DFT results

1. Cu2ZrP2 in P-3m1: WC density of states within about 0.2 eV of the Fermi level 0.142 states/eV per atom
2. NbRu3Co2 in P-6m2: AM05 density of states within about 0.2 eV of the Fermi level 1.184 states/eV per atom, spin polarisation near the Fermi level 9.16 %, largest spin moment on one atom 0.966 μB
3. Be2PbSiP4 in I-4, on the lattice of Be2GeSiP4: SG4 density of states within about 0.2 eV of the Fermi level 0.037 states/eV per atom
4. La2NiSb in Amm2, on the lattice of Sc2NiSb: PBEsol density of states within about 0.2 eV of the Fermi level 0.711 states/eV per atom, mean Fermi velocity 3.671 10⁵ m/s
5. Nb2Ni3 in Immm, on the lattice of Nb2Pt3: PBEsol density of states within about 0.2 eV of the Fermi level 0.955 states/eV per atom
6. V7Cr in I4/mmm: AM05 density of states within about 0.2 eV of the Fermi level 1.551 states/eV per atom
7. body-centered cubic K: AM05 density of states within about 0.2 eV of the Fermi level 0.754 states/eV per atom, mean Fermi velocity 8.249 10⁵ m/s
8. SnSTe in C2/m, -0.8% biaxial strain in the (100) plane: r2SCAN density of states within about 0.2 eV of the Fermi level 0.167 states/eV per atom